Relaxed structures from a DFT study of N on O's site next to N on O's site in MgO (Fm-3m)

They can include metastable forms, forms that only their symmetry keeps from distorting, and reference structures, such as a clean host or a free molecule. Many lattices were held, and may come from another functional. Learned potentials proposed many of the starting structures, and made any amorphous part.

A supercell with the defect (80 Mg, 2 N and 78 O atoms, charge +3, net moment 1 μB), relaxed in HSE06:
160
Lattice="4.2038 8.4076 -8.4076 8.4076 8.4076 4.2038 8.4076 -8.4076 4.2038" pbc="T T T"
O 8.409 4.208 -6.295
Mg 4.211 6.281 -6.321
O 6.309 6.299 -6.312
Mg 8.412 6.298 -6.301
Mg 6.31 8.366 -6.332
O 8.407 8.413 -6.288
O 8.419 2.11 -4.196
Mg 10.497 2.102 -4.224
Mg 4.205 4.194 -4.205
O 6.309 4.201 -4.202
Mg 8.407 4.202 -4.204
O 10.524 4.199 -4.194
O 4.196 6.263 -4.21
Mg 6.319 6.262 -4.205
O 8.425 6.285 -4.197
Mg 10.527 6.294 -4.203
O 6.311 8.331 -4.204
Mg 8.495 8.313 -4.202
O 10.532 8.398 -4.201
O 8.486 10.541 -4.203
Mg 10.563 10.491 -4.202
O 10.572 12.618 -4.204
Mg 12.604 2.09 -2.283
Mg 14.702 4.192 -2.281
Mg 6.301 0.04 -2.088
O 8.397 -0.005 -2.109
Mg 10.503 -0.008 -2.101
O 12.62 0.023 -2.086
O 2.102 2.102 -2.114
Mg 4.206 2.111 -2.109
O 6.299 2.112 -2.097
Mg 8.381 2.107 -2.115
O 10.537 2.109 -2.083
O 14.721 2.118 -2.059
O 4.198 4.201 -2.104
Mg 6.299 4.202 -2.103
O 8.4 4.202 -2.098
Mg 10.471 4.206 -2.125
O 12.632 4.212 -2.059
O 6.294 6.299 -2.095
Mg 8.395 6.298 -2.1
O 10.518 6.305 -2.084
Mg 12.613 6.349 -2.132
Mg 16.808 6.299 -2.091
Mg 6.302 8.366 -2.076
O 8.402 8.414 -2.118
Mg 10.52 8.418 -2.103
O 12.624 8.417 -2.105
Mg 14.714 8.448 -2.111
O 16.805 8.396 -2.085
Mg 8.445 10.508 -2.072
O 10.516 10.519 -2.105
Mg 12.62 10.519 -2.1
O 14.718 10.52 -2.103
Mg 16.813 10.516 -2.085
Mg 10.548 12.61 -2.09
O 12.622 12.609 -2.106
Mg 14.715 12.611 -2.095
O 16.753 4.192 -2.034
O 14.702 6.247 -2.036
Mg 2.124 2.084 -0.051
Mg 6.302 -2.091 0.028
O 8.388 -2.116 -0.019
Mg 10.486 -2.123 -0.008
Mg 12.59 -0.174 -0.003
O 2.103 0.006 0.001
Mg 4.206 0.004 0.003
O 6.298 -0.011 -0.007
Mg 8.386 -0.023 -0.006
O 10.503 -0.007 -0.008
Mg 15.033 1.805 0.001
N 12.505 1.993 -0.001
O 4.2 2.109 0.007
Mg 6.298 2.103 -0.003
O 8.366 2.097 -0.003
Mg 10.339 2.08 -0.004
N 13.343 2.835 0
Mg 4.213 4.203 -0.025
O 6.285 4.208 0.016
Mg 8.367 4.22 -0.003
O 10.438 4.211 -0.002
Mg 17.035 4.214 0.002
Mg 12.319 4.528 -0.001
Mg 6.292 6.305 0.009
O 8.379 6.322 0
O 16.767 6.259 0.003
Mg 18.948 6.324 0.002
Mg 10.413 6.393 -0.002
O 12.646 6.389 0
Mg 14.723 6.529 0.001
Mg 8.389 8.422 0.001
O 10.497 8.427 -0.006
Mg 16.832 8.441 0.004
O 18.919 8.406 0.008
Mg 12.594 8.466 0
O 14.721 8.474 0.003
Mg 10.51 10.518 0.001
O 12.606 10.522 -0.003
Mg 14.712 10.536 0
O 16.75 4.192 2.035
O 14.699 6.247 2.037
Mg 6.301 -4.203 2.115
O 8.405 -4.2 2.093
Mg 10.51 -4.206 2.081
O 6.309 -2.1 2.109
Mg 8.407 -2.098 2.095
O 10.51 -2.1 2.09
Mg 12.606 -2.129 2.109
Mg 6.317 -0.004 2.099
O 8.413 0.002 2.094
Mg 10.505 -0.006 2.094
O 12.617 0.022 2.084
Mg 4.242 2.099 2.075
O 6.308 2.107 2.104
Mg 8.392 2.098 2.109
O 10.539 2.108 2.08
O 14.716 2.117 2.061
Mg 6.336 4.205 2.092
O 8.409 4.204 2.098
Mg 10.474 4.208 2.121
O 12.628 4.213 2.059
O 6.291 6.297 2.115
Mg 8.399 6.311 2.104
O 10.517 6.307 2.082
Mg 12.609 6.35 2.131
Mg 16.807 6.301 2.094
O 18.911 6.297 2.091
O 8.403 8.406 2.096
Mg 10.507 8.418 2.098
O 12.617 8.418 2.104
Mg 12.601 2.091 2.284
Mg 14.697 4.193 2.28
O 8.419 -6.3 4.168
Mg 8.396 -4.186 4.154
O 10.505 -4.209 4.165
O 8.423 -2.105 4.207
Mg 10.51 -2.09 4.174
O 12.595 -2.112 4.217
Mg 8.418 0 4.196
O 10.519 -0.005 4.207
Mg 12.606 -0.022 4.233
O 14.698 0.005 4.203
O 8.425 2.098 4.196
Mg 10.495 2.103 4.225
O 12.617 2.108 4.243
O 16.803 2.111 4.197
Mg 8.427 4.206 4.205
O 10.521 4.204 4.194
O 14.701 4.198 4.241
Mg 16.82 4.204 4.226
O 18.898 4.202 4.187
O 8.42 6.314 4.201
Mg 10.511 6.307 4.199
O 12.618 6.307 4.202
Mg 8.411 8.392 4.178
Mg 14.724 2.084 4.255
Mg 12.591 4.224 4.255
Mg 14.709 -0.006 6.312
O 14.713 2.097 6.315
Mg 16.817 2.101 6.296
